Within HSE06 ΔSCF on r2SCAN geometries, a Cl–Si defect pair ($\mathrm{Cl_{O}}$–$\mathrm{Si_{Al}}$) in α-Al$_{2}$O$_{3}$ in R-3c, rhombohedral (charge 0, atom: Al with 5 O at 1.80 to 2.08 Å and 1 Cl at 2.12 Å, 2.1 Å from the defect) (remark: such values missed their lab check, which had only other elements) is found to have a binding-energy shift of the Al 2p photoemission peak from its position in the defect-free material of 0.15 eV.